Calculated properties

crystal & method & cell volume per atom [Å^3/atom] \\
\hline
Suzuki phase MgLi$_6$Br$_8$ & r²SCAN & 22 \\